Calculated properties

formula; system; functional; remark; reaction energy for filling the oxygen vacancy with ½F₂ (charge state 0 → +1, Fermi level at the CBM, negative if favorable) [eV]; reaction energy for filling the oxygen vacancy with ½F₂ (charge state +2 → +1, Fermi level at the CBM, negative if favorable) [eV]
one F atom replacing one O atom in a-InGaZnO₄ at a reduced density of 5.24 g/cm³; at an O site originally bonded to Zn at 2.02 Å, Zn at 2.04 Å, In at 2.22 Å, In at 2.23 Å; HSE06 (relaxed in HSE06); "a learned potential made the glass; not checked against measurements; one site in one model"; -4.74; -5.00